{"compound": "trigonal Co1 Ni1 Ru1 Si6", "space_group": "P3m1", "system": "(0001) biaxial strain, ε = +2%", "method": "PBEsol", "relative change in the (0001) interplanar spacing [%]": -1.471}
{"compound": "trigonal Pt1 S3 Se1 Sn1", "space_group": "P3m1", "system": "(0001) biaxial strain, ε = -0.8%", "method": "PBE+D3(BJ)", "relative change in the (0001) interplanar spacing [%]": 0.840}
{"compound": "trigonal Mo1 Re1 S2 Te2", "space_group": "P3m1", "system": "(0001) biaxial strain, ε = +2%", "method": "PBE+D3(BJ)", "relative change in the (0001) interplanar spacing [%]": -1.345}
{"compound": "trigonal Ge2 Pb1 Te3", "space_group": "P-3m1", "system": "(0001) biaxial strain, ε = +0.5%", "method": "PBE", "relative change in the (0001) interplanar spacing [%]": -0.412}
{"compound": "Si3C2", "space_group": "R3m", "system": "-1.5% biaxial strain in the (0001) plane", "method": "rev-vdW-DF2", "relative change in the (0001) interplanar spacing [%]": 0.875}
{"compound": "trigonal Mg1 O6 Zn5", "space_group": "P3m1", "system": "(0001) biaxial strain, ε = +2%", "method": "PBEsol", "relative change in the (0001) interplanar spacing [%]": -2.179}
{"compound": "rhombohedral Ag1 Li1 O6 Ta2", "space_group": "R3", "system": "(0001) biaxial strain, ε = -1%", "method": "PBEsol", "relative change in the (0001) interplanar spacing [%]": 0.827}
{"compound": "graphite (C)", "space_group": "P63/mmc", "system": "-2.4% biaxial strain in the (0001) plane", "method": "rev-vdW-DF2", "relative change in the (0001) interplanar spacing [%]": -0.508}
{"compound": "rhombohedral Co3 Ru1 Si4", "space_group": "R3", "system": "(0001) biaxial strain, ε = +2%", "method": "PBE", "relative change in the (0001) interplanar spacing [%]": -1.546}
{"compound": "rhombohedral bismuth ferrite", "system": "(0001) biaxial strain, ε = -3%", "method": "PBE", "remark": "not the ground state", "relative change in the (0001) interplanar spacing [%]": 1.664}
{"compound": "CdI2-type magnesium bromide", "space_group": "P-3m1", "system": "(0001) biaxial strain, ε = +0.5%", "method": "PBE+D3(BJ)", "relative change in the (0001) interplanar spacing [%]": -0.284}
{"compound": "rhombohedral C5 Ti8", "space_group": "R-3m", "system": "(0001) biaxial strain, ε = -3.6%", "method": "PBE", "relative change in the (0001) interplanar spacing [%]": 2.009}
{"compound": "trigonal Hf1 Se4 V1", "space_group": "P-3m1", "system": "(0001) biaxial strain, ε = +2%", "method": "PBE+D3(BJ)", "relative change in the (0001) interplanar spacing [%]": -1.216}
{"compound": "trigonal Co2 Fe3 Ni1", "space_group": "P-3m1", "system": "(0001) biaxial strain, ε = +0.75%", "method": "PBEsol", "relative change in the (0001) interplanar spacing [%]": -0.449}
{"compound": "rhombohedral Bi1 Li2 Nb1 O6", "space_group": "R3", "system": "(0001) biaxial strain, ε = +2.4%", "method": "PBEsol", "relative change in the (0001) interplanar spacing [%]": -0.232}
{"compound": "trigonal C3 Nb1 Ta1 W1", "space_group": "P3m1", "system": "(0001) biaxial strain, ε = -1.5%", "method": "r2SCAN", "relative change in the (0001) interplanar spacing [%]": 1.295}